First-principles data

Within HSE06 ΔSCF on r2SCAN+rVV10 geometries, a Hf atom (in Cl2Hf; bonded to 2 Cl, and to 4 O of the surface) of the adsorbed product of the step O-H* + O-HfCl3* → (O)2HfCl2* + HCl (earlier: HfCl4 binds at O-H and loses Cl as HCl) on a-HfO2 with OH coverage of 6.7 nm⁻² (at a coverage of 0.84/nm²) (remark: its lab check passed, but had no case like this; one small patch, and a learned potential made the glass; its calibration, in a metal, may not carry over; the product may have lower forms; less sure for a transition metal in a compound) is found to have a Hf 4f7/2 BE (vs. E_vac of the adsorbate-free surface, one-point calibration to experiment) of 21.02 eV.